Computed values

formula	symmetry	case	functional	result	experiment
Ag4IClBr2	I-4, #82	-	PET-OMat-S (machine-learned potential)	wavenumber of the lowest-lying optical phonon at the Brillouin zone centre (negative if imaginary) 25.65 cm-1	-
m-LaNbO4	-	+1.6% uniaxial strain along [001], other dimensions held	DFT-r2SCAN	wavenumber of the lowest-lying optical phonon at the Brillouin zone centre (negative if imaginary) 93.88 cm-1; direction-averaged optical dielectric constant 4.370; mean long-wavelength refractive index 2.091	unstrained LaNbO4 (fergusonite, C2/c): refractive index 2.094 (single crystal, middle principal value)